Simulation summary

According to LDA, rs-GaN with 12.5 cation% Li and 25 cation% Ti (zero stress, one Ga₃₀Ti₁₂Li₆N₄₈ special quasirandom structure (SQS)) (remark: the same calculation in r2SCAN+rVV10 missed its lab check) has an energy relative to the wurtzite-type (B4) structure of 316.6 meV per formula unit.